Calculated properties

When the neutral Sc vacancy in Sc1 Se3 Y1 in No. 62 is calculated with r2SCAN, the change of the net moment by a vacancy is 0.00 μB.
When zircon-type yttrium orthovanadate (gap: HSE06, wavelength: 589, thickness: 500) is calculated with an independent-particle absorption spectrum (r2SCAN, shifted to HSE06's gap), the calculated height of the onset of absorption above the band gap is 0.36 eV, the refractive index at 589 nm is 2.08 and the birefringence at 589 nm is 0.182. In experiments on YVO4 (I41/amd), the refractive index is 1.97 (at 800 nm) and the size of the birefringence is 0.2225 (single crystal, at 633 nm, 298 K).